Computed values

Compound  Space group  Case  Functional  Remark  Workfunction [eV]
tetragonal CeSi2(110) surface  I4_1/amd, tetragonal  10.0 Å film  r2SCAN  -  3.65
tetragonal NiAgCu2(100) surface  I4/mmm, tetragonal  3.7 Å film  LDA  doubtful  4.88
Sn2Te2Se  -  Br substituting for Se in a sheet, 1 in 7  MS1  -  4.85
PtPd4  I4/m  (110) surface, 13.0 Å film  HSE06  -  4.87